Calculated properties

HSE06 run on ordered CuIn0.5Ga0.5S2 [I-4], uniaxially strained by +1.5% along [110], zero transverse strain finished: mean nearest-neighbor separation = 2.339 angstrom, shortest In–neighbor distance in the first coordination shell = 2.477 angstrom, maximum distance from In to its first-shell neighbors = 2.482 angstrom
r²SCAN run on BaAg2P2 [I4/mmm], fixed BaCu2P2 cell finished: mean nearest-neighbor separation = 2.677 angstrom, mean Ag-site bond distance (CN = 4) = 2.557 angstrom
HSE06 run on ordered Cd0.25Hg0.75S [P-43m], fixed MgHg3S4 cell finished: mean nearest-neighbor separation = 2.530 angstrom, mean Cd-site bond distance (CN = 4) = 2.524 angstrom
r²SCAN run on MoCu2 [Fd-3m], on the lattice of MoNi2 finished: mean nearest-neighbor separation = 2.465 angstrom, mean Cu-site bond distance (CN = 6) = 2.331 angstrom
r²SCAN run on AgAuSe2 [C2/m], fixed AgAuS2 cell finished: mean nearest-neighbor separation = 2.495 angstrom, mean Se-site bond distance (CN = 3) = 2.501 angstrom
r²SCAN run on Al2B3N4As [Imm2], fixed Al2B3N4P cell finished: mean nearest-neighbor separation = 1.748 angstrom, mean As-site bond distance (CN = 4) = 1.950 angstrom
PBEsol run on GePb2Te3 [C2/m], on the lattice of GeSn2Te3 finished: mean nearest-neighbor separation = 3.046 angstrom, mean Pb-site bond distance (CN = 6) = 3.152 angstrom
PBEsol run on SnCd3SeTe3 [R3m], fixed SnGe3SeTe3 cell finished: mean nearest-neighbor separation = 2.935 angstrom, mean radius of the first coordination shell around the cadmium site = 2.926 angstrom
HSE06 run on AgBF4 [Cmcm], on the lattice of NaBF4 finished: mean nearest-neighbor separation = 1.564 angstrom, mean Ag-site bond distance (CN = 8) = 2.505 angstrom
r²SCAN run on BiScS3 [P21/m], fixed BiInS3 cell finished: mean nearest-neighbor separation = 2.630 angstrom, mean Sc-site bond distance (CN = 6) = 2.622 angstrom
r²SCAN run on Hg5S2Se3 [R3m], on the lattice of Cd5S2Se3 finished: mean nearest-neighbor separation = 2.597 angstrom, mean Hg-site bond distance (CN = 4) = 2.613 angstrom
r²SCAN run on Ca2PtAuP2 [P-6m2], (001) plane strained biaxially by +4.5%, remaining dimensions unchanged finished: mean nearest-neighbor separation = 2.659 angstrom, shortest Pt–neighbor distance in the first coordination shell = 2.415 angstrom, maximum distance from Pt to its first-shell neighbors = 2.451 angstrom